Computed values

Formula, Symmetry, Case, Functional, Mean distance from Co to its 12 nearest neighbours [Å]
W2Co5Ir5, Pmmm, 1 + 1 superlattice, GGA-PBEsol, 2.617